DFT results

| Crystal | Symmetry | Case | Theory | Surface energy [J/m²] | experiment |
|---|---|---|---|---|---|
| In | I4/mmm | (001) slab, 10.8 Å thick | DFT-PBEsol | 0.58 | In (I4/mmm): mean surface energy 0.6 J/m² |